Computed values

| formula | symmetry | case | theory | absorption coefficient α at λ = 365 nm from the HSE06 band structure [per μm] | HSE06 high-frequency dielectric constant in the independent-particle approximation |
|---|---|---|---|---|---|
| Ba₃LaSb₃ | R3c | wavelength: 365 | HSE06 with independent particles | 50.11 | 10.52 |